{"formula": "ZnAl3As3S", "sg": "Pmn21", "xc": "HSEsol", "E_f [eV atom⁻¹]": -0.66}
{"formula": "LiYSnBi", "sg": "P4/nmm", "xc": "r2SCAN meta-GGA", "volume [A^3/atom]": 25.2}